When Al replacing W at the (103)[010] STGB in C11b WSi2 (area per solute atom of 1.00 nm²) is calculated with PBEsol (remark: not checked against measurements), the energy change on moving the solute from a substitutional site in bulk WSi2 to the most stable segregation site is -1.05 eV.